DFT results

According to LDA, BiPdCe (P63/mmc, no. 194) (on the lattice of CePdSb) has a total magnetic moment per atom of 0.33 μB per atom.